Computed values

α-cristobalite SiO2(101) slab bearing 4.9 single silanols (≡Si-OH) per square nanometer of surface, band of the antisymmetric Si-O stretch of O bonded to Ru and two Si (one mode per cell) at the reacting site after the step O-Ru(C5H5)* + H2O → O-Ru(OH)* + CpH (earlier: RuCp2 binds at O-H and loses Cp as CpH), 1.6 nm² surface cell by r2SCAN+rVV10 (remark: not checked against measurements; the product may have lower forms) => infrared intensity (per cell, field normal to the surface) 1.4 km/mol